DFT results

formula; symmetry; method; me* [m₀]
CsRbSe; No. 62; r2SCAN+rVV10; 0.29
NiO6RhTa; No. 102; r2SCAN+U; 3.90
AgF6IrK; No. 149; r²SCAN; 9.30
F6IrRu; No. 149; r²SCAN; 45.00
Bi4Pd3Zr3; No. 220; r²SCAN; 0.53
BaNa2O4Sn; No. 121; r²SCAN; 0.42
AgF3Zn; No. 221; r²SCAN; 0.44
Ca2CoO4; No. 14; r2SCAN+U; 46.00
C3O9Sc2; No. 199; r²SCAN; 12.00
wadsleyite (Mg2SiO4); Imma; r²SCAN; 0.41
Cl2F2Tc; No. 71; r2SCAN+rVV10; 9.00
AlAuS2; No. 15; r²SCAN; 0.29
AcMnO2S; No. 63; r²SCAN; 2.80
BaMgSe2; No. 63; r2SCAN+rVV10; 0.46
Cs3F9Pb2Sr; No. 164; r²SCAN; 1.80
C15H11NO3S; P-1; r2SCAN+rVV10; 3.90
K2MgMo2O8·2H2O; P-1; r²SCAN; 3.90
Pu2Se6Tl2U; No. 12; r2SCAN+rVV10; 2.50
Tl2PdF5; P4/mmm; r²SCAN; 1.30
TlCaVF6; Imma; r2SCAN+U; 41.00
N2ScY; No. 166; r²SCAN; 0.24
Cl6NpU; No. 148; r2SCAN+U; 26.00
Ba4P2Se; No. 141; r2SCAN+rVV10; 0.43
Ba5Ga2Se8; Cmce; r2SCAN+rVV10; 0.59
KUTaO6; Imma; r²SCAN; 28.00
Mg6MnS8; No. 225; r²SCAN; 0.81
Na2PaSe6Sr3; No. 12; r2SCAN+rVV10; 5.20
La3CuGeSe7; P63; r2SCAN+rVV10; 0.67
Ag2Se4SnSr; No. 23; r2SCAN+rVV10; 0.27
C5H15B10IO2; No. 2; r2SCAN+rVV10; 7.80
AgO5PTi; No. 33; r²SCAN; 15.00
Cl7Mo3Se; No. 156; r2SCAN+U+rVV10; 2.00